First-principles data

r²SCAN+D4 gives chalcostibite CuSbS2 (Pnma) a shear modulus of 31 GPa and a tensile modulus of 77 GPa.
DFT-r2SCAN predicts that IrNiLa2 (Amm2) has a shear modulus of 19 GPa and a tensile modulus of 53 GPa.